According to DFT (r2SCAN), a (101̄0)-oriented surface of Na-Pt-Ag-Sn compound Na₃PtAg₂Sn₃ [P6̄2m] has a WF of 3.0 eV.
According to r2SCAN+rVV10, a (0001)-oriented surface of scandium aluminum selenide ScAl₂Se₄ [R3̄m] has a WF of 3.1 eV.
According to DFT (r2SCAN), Mn₃GeAs₂ (101̄0) [P6₃/mmc] has a surface energy per unit area of 1.0 J/m².
At the DFT (r2SCAN) level, CsBa₂Ac₈Al₇Ti₂Ta₂O₃₄ [P4/mmm] shows a net magnetic moment μ of 0.0 Bohr magnetons per atom.
According to DD-r2SCANH with spin-orbit coupling, the barium gold oxide BaAu₂O₄ [I4₁/a] has a calculated band gap Eg of 3.2 eV.
At the DFT (r2SCAN) level, the lanthanum tin carbide La₃SnC [Pnma] (remark: the magnetic order is undecided) shows a maximum local moment m_max of 0.06 μ_B, a saturation magnetic polarisation Js of 0.04 T and a magnitude of the spin polarization at the Fermi level of 29 %.
At the r2SCANh level, AgHg2BSe4 [I-4] shows a net magnetic moment μ of 0.0 Bohr magnetons per atom.
According to DFT (r2SCAN), fcc Co has a bulk modulus B0 of 213 GPa. In experiments on Co (Fm-3m), the bulk modulus is 187 GPa (fcc).
At the r2SCAN+rVV10 level, La4Cu2O [I4/mmm] shows a bulk modulus B0 of 66 GPa.
At the r2SCAN+rVV10 level, a (100)-oriented surface of tantalum sulfide Ta₅S₈ [C2/m] shows a surface energy per unit area of 0.2 J/m².
At the r2SCAN+rVV10 level, MoCuCd6As16 [I222] shows a net magnetic moment μ of 0.0 Bohr magnetons per atom.
According to DFT (r2SCAN), the calcium aluminum oxide Ca₃AlO [Pm3̄m] (remark: the magnetic order is undecided) has a maximum local moment m_max of 0.20 μ_B, a saturation magnetic polarisation Js of 0.05 T and a magnitude of the spin polarization at the Fermi level of 1 %.